DFT results

monoclinic HfO2 (space group P21/c), Zr on Hf's site next to interstitial H, net spin 1 μB at charge 0 and 0 μB at charge -1, in a metastable form at charge 0 by DD-r2SCAN (remark: one charge is never the lowest (negative U); such values missed their lab check) -> vertical emission energy if radiative (electron capture at charge 0) 1.35 eV, vertical photoionization energy (electron release from charge -1) 5.20 eV